CaNi₂O₄ in P2/c by r²SCAN+U => electrons per atom (filled shells, Ni 3d) 8.1, band centre from the valence band top (filled shells, Ni 3d) -3.57 eV, electrons per atom (filled shells, O 2p) 5.1, band centre from the valence band top (filled shells, O 2p) -3.26 eV